Calculated properties

At the HSE06+D3(BJ) level, V2MoWO10 (P-4) (remark: not the ground state) shows a ΔEf of -2.20 eV atom⁻¹. At the r2SCAN+rVV10 level, tetragonal CrRh (P4/mmm, tetragonal) shows a ΔEf of 0.10 eV atom⁻¹. According to AM05, orthorhombic Ge2MoSi2Ti (Amm2, orthorhombic) has a ΔEf of -0.45 eV atom⁻¹. At the MS-B86bl level, orthorhombic AuCaSr2 (Amm2, orthorhombic) (remark: doubtful: it includes the strain energy of another functional's geometry) shows a ΔEf of -0.35 eV atom⁻¹. According to PBEsol, trigonal AlIn2P3 (P3m1, trigonal) has a ΔEf of -0.31 eV atom⁻¹. According to MACE-MPA-0 (machine-learned potential), orthorhombic IrNiW2 (Pmm2, orthorhombic) has a ΔEf of -0.11 eV atom⁻¹. At the r2SCAN level, tetragonal Ba2CdO6W (I4/m, tetragonal) shows a ΔEf of -2.64 eV atom⁻¹. At the rVV10 level, trigonal silver phosphate (Ag3PO4) (P-3m1, trigonal) shows a ΔEf of -1.15 eV atom⁻¹. Experimentally, Ag3PO4 (P-43n) has a formation enthalpy of -1.302 eV/atom (298 K). At the PBEsol level, tetragonal B2NP (P-4m2, tetragonal) shows a ΔEf of -0.38 eV atom⁻¹. According to PBEsol, trigonal AlPPb (P3m1, trigonal) has a ΔEf of -0.16 eV atom⁻¹. According to r2SCAN, tetragonal HfO4Ta2 (I4_1/amd, tetragonal) has a ΔEf of -2.22 eV atom⁻¹. According to LDA, MoNiSi (Imma) (remark: doubtful: it includes the strain energy of another functional's geometry) has a ΔEf of -0.55 eV atom⁻¹. According to PBEsol, orthorhombic AsIrTe (Pmn2_1, orthorhombic) (remark: doubtful: two programs disagree under PBEsol) has a ΔEf of -0.42 eV atom⁻¹. At the r2SCAN+rVV10 level, PdIn2 (I4/mcm) shows a ΔEf of -0.44 eV atom⁻¹. At the HSE06 level, orthorhombic ordered W0.5Mo0.5Si (Imm2, orthorhombic) shows a ΔEf of -0.19 eV atom⁻¹. According to rev-vdW-DF2, rhombohedral RbRhS2 (R3m, rhombohedral) has a ΔEf of -0.86 eV atom⁻¹. At the r2SCAN level, tetragonal ordered Pd2Si0.75Ge0.25 (I4mm, tetragonal) shows a ΔEf of -0.59 eV atom⁻¹. According to LDA, In3GaAsBi3 (R3m) has a ΔEf of -0.01 eV atom⁻¹. According to PBEsol, rhombohedral ClNaPbSe (R3m, rhombohedral) has a ΔEf of -1.09 eV atom⁻¹. According to LDA, SrPbNb2O8 (C2/m) (remark: doubtful: it includes the strain energy of another functional's geometry) has a ΔEf of -2.55 eV atom⁻¹. At the HSE06 level, monoclinic Pb2Se4SnZn (P2/m, monoclinic) shows a ΔEf of -0.48 eV atom⁻¹. According to r2SCAN, Ga3Al2As4Sb (R3m) has a ΔEf of -0.46 eV atom⁻¹. At the PBEsol level, antiperovskite La3AlN (Pm-3m) shows a ΔEf of -0.79 eV atom⁻¹. At the PBEsol level, rhombohedral ordered NaSn0.5Ge0.5Br3 (R3, rhombohedral) shows a ΔEf of -1.14 eV atom⁻¹. According to AM05, tetragonal HfPt4 (I4/m, tetragonal) (remark: doubtful: it includes the strain energy of another functional's geometry) has a ΔEf of -0.74 eV atom⁻¹. At the LDA level, monoclinic Li2SSe2Si (Cc, monoclinic) (remark: doubtful: it includes the strain energy of another functional's geometry) shows a ΔEf of -0.96 eV atom⁻¹. At the SCAN level, orthorhombic PdSeTe (Pmn2_1, orthorhombic) shows a ΔEf of -0.31 eV atom⁻¹. According to SOGGA11, orthorhombic As6BGaIn4 (C222, orthorhombic) (remark: doubtful: it includes the strain energy of another functional's geometry) has a ΔEf of -0.04 eV atom⁻¹. According to r2SCAN, YVO4 (I41/amd) has a ΔEf of -3.34 eV atom⁻¹. At the HSE06 level, trigonal ordered PbS0.25Se0.25Te0.5 (P3m1, trigonal) shows a ΔEf of -0.39 eV atom⁻¹. According to HSE06, hexagonal AgLi5 (P-62m, hexagonal) has a ΔEf of -0.08 eV atom⁻¹. At the PET-MAD-S 1.6 (machine-learned potential) level, trigonal AgAl3Ti (P3m1, trigonal) shows a ΔEf of -0.05 eV atom⁻¹.